Compound	Space group	System	Method	Mean outward shift of the defect site's first shell of neighbours [Å]	Largest shift of a host atom [Å]
In₅GaTe₄Se₂	P3m1	neutral missing Te atom (VTe) (site 4 of 4), supercell of 36 atoms	r2SCAN meta-GGA	-0.402	1.102